- gas-phase protolysis TaH3Cp2 + HI → TaH3CpI + CpH: ωB97X-D3(BJ) Ta-I distance (new bond in the first product) 2.63 Å, Ta-I Mayer bond order (new bond in the first product) 1.11, Hirshfeld charge on the Ta in the first product 0.32 e, H-C distance (new bond in the second product) 1.11 Å, H-C Mayer bond order (new bond in the second product) 0.92